DFT results

Crystal & Case & Method & Remark & C_Q(⁷¹Ga) [MHz] \\
\hline
low-density amorphous InGaZnO4 (5.53 g/cm³) & Ga atom (bonded to 4 O at 1.84 to 1.85 Å), defect-free, quenched sample 3 & LAK on r²SCAN geometries & such values missed their lab check; a learned potential made the glass & 12.2 \\